ordered GeTe0.75Se0.25 in #221 / DFT (PBEsol) / bulk modulus: 58 GPa
aluminum nitride in #194 / DFT (PBE) / bulk modulus: 241 GPa [experimental value: AlN (wurtzite, P63mc): bulk modulus = 210 GPa (300 K, adiabatic, derived from single-crystal stiffnesses)]
beta-lanthanum / DFT (PBEsol) / bulk modulus: 29 GPa [experimental value: bulk modulus = 24.8 GPa (fcc)]
V4CN3 in #221, at 7.5 gigapascals / RPBE / bulk modulus: 331 GPa